rock-salt ScS (Fm-3m) (-1.5% biaxial strain in the (110) plane) was studied in DFT (r2SCAN), where its lowest optical phonon at the zone centre (negative if imaginary) equals 315.8 cm⁻¹. the ruthenium vanadium tungsten oxide RuV2WO10 (Pmn2_1, orthorhombic) ((001) plane strained biaxially by +1%) was studied in DFT (r2SCAN), where its energy relative to the unstrained cell equals 1.397 meV/atom and its mean in-plane stress, positive in tension equals 1.381 GPa. Within PBE+D3, ordered Ga0.5Al0.5N (P3m1, trigonal) ((11-20) plane strained biaxially by +2%) is found to have a volume of 11.4 Å³/atom. ScAlO3 (scandium orthoaluminate) (Cm, monoclinic) was studied in DFT-PBE (remark: without LO-TO splitting), where its top optical phonon equals 775 cm-1. OsP2 (osmium diphosphide) (Pnnm, orthorhombic) (same cell size and shape as OsAs2) was studied in DFT-PBEsol, where its computed smallest direct gap equals 0.881 eV. Within PET-OMat-S (machine-learned potential), the rhenium tin carbide Re3SnC (Pm-3m, cubic) is found to have a volume of 14.4 Å³/atom. intermetallic Mo3Mn3IrPt (Pm, monoclinic) was studied in DFT (LDA), where its shortest distance from Mo to its first shell of neighbours equals 2.454 Å and its longest distance from Mo to its first shell of neighbours equals 2.884 Å. A 2D sheet of GeSnS2Se2 was studied in DFT-PBEsol, where its computed band gap equals 0.22 eV. HfSeTe (P-6m2, hexagonal) was studied in DFT (LDA), where its density of states within about 0.2 eV of the Fermi level equals 0.362 states/eV per atom. Within PBE+D3(BJ), ZrSSe (P2/m, monoclinic) is found to have a shear modulus (Hill average) of 26.90 GPa and a Young's modulus (Hill average) of 65.15 GPa. WMo3S6Se2 (Cm, monoclinic) was studied in PET-OMat-S+D3(BJ) (machine-learned potential) (remark: without LO-TO splitting), where its top optical phonon equals 447 cm-1. Within DFT-PBE, ordered Cd0.5Zn0.5Te (P-4m2, tetragonal) is found to have a hole mass (harmonic mean over directions) of 0.151 m_e.